Calculated properties

We ran DFT-r2SCAN on a Zn atom (bonded to 4 O; 3.68 Å from the defect) at interstitial H (charge -1; as a hydroxyl; nearest metals Zn at 2.5 Å, Zn at 2.6 Å, In at 2.6 Å, In at 2.8 Å and Ga at 2.8 Å) in amorphous In-Ga-Zn oxide (In:Ga:Zn = 2:1:1) (remark: such values missed their lab check; a learned potential made the glass; metals trap two of the electrons, and in HSE06 such forms are almost never as stable as charge +1; includes a lasting rearrangement of the glass) and found that its ⁶⁷Zn C_Q is -14.6 MHz and its ηQ is 0.78.
When a Zn atom (bonded to 4 O; 3.26 Å from the defect) at an O vacancy (charge 0; the missing O was bonded to 3 In and 1 Zn; nearest metals In at 1.7 Å, In at 2.1 Å, Zn at 2.3 Å, In at 2.4 Å and Zn at 3.3 Å) in amorphous oxide with a metal composition of In:Ga:Zn = 4:1:1 is calculated with HSE06 on r2SCAN geometries (remark: such values missed their lab check; a learned potential made the glass; it may ionize in a larger cell; the sign means little, as η is near 1), the ⁶⁷Zn C_Q is -16.0 MHz.